{"formula": "monoclinic strontium thiocyanate", "sg": "C2/m", "xc": "r2SCAN+rVV10", "static relative permittivity": 7}